DFT results

β-Si$_{3}$N$_{4}$, silicon antisite on the nitrogen site, charge +2, spin 1/2, on the N site with 3 Si at a mean 1.73 Å, about C1 symmetry, nucleus: N with 3 Si at 1.70 to 1.76 Å, 2.76 Å from the atom with the most spin by HSE06 → ¹⁴N principal hyperfine coupling constant (smallest in magnitude) 10.5 MHz, intermediate-magnitude principal value of the ¹⁴N hyperfine tensor 10.7 MHz, principal ¹⁴N hyperfine coupling constant of largest magnitude 29.2 MHz, core spin-polarisation contribution to the ¹⁴N Fermi contact term -5.92 MHz